DFT results

Formula & Case & Method & Remark & Transition-state energy relative to the isolated neutral dangling bond and gas-phase H2S [eV] \\
\hline
Ga dangling bond back-bonded to three N atoms near the interface of SiO2 on the polar faces of GaN & 0.7 Å into the GaN from interface 1, the Ga face, (0001), of GaN against SiO2, total charge 0, reaction: among the atoms of Ga• + H2S, a step that breaks Ga-O, Ga-O and S-H and forms Ga-H and Ga-S & hybrid DFT (HSE06) & one path at one site in one model; a more direct path may be much lower; the top is that of the reactants' approach, before the bond breaks; more than one step, with one saddle converged; not checked against measurements & 1.51 \\